{"formula": "Hf3Ta5Si8", "sg": "No. 6", "xc": "rVV10", "near-Fermi-level density of states (DOS, window half-width ≈ 0.4 eV) [states/eV per atom]": 0.477}
{"formula": "NaCu7O4", "sg": "No. 12", "xc": "DFT (PBEsol)", "remark": "doubtful", "hole eff. mass (directional harmonic avg.) [m0]": 0.988}